Simulation summary

Compound	Symmetry	System	Theory	net atomic charge of H from Bader analysis, defect charge state +2 [e]	net atomic charge of H from Bader analysis, defect charge state 0 [e]
Al₂SbAs	P4̄m2, #115	point defect H_{Sb}, ordered alloy	r2SCAN+rVV10	-0.80	-0.82